First-principles data

crystal	symmetry	functional	formation energy [eV per atom]
MgCd(NO<sub>2</sub>)<sub>4</sub>·2H<sub>2</sub>O	C2/c, monoclinic	r²SCAN	-0.8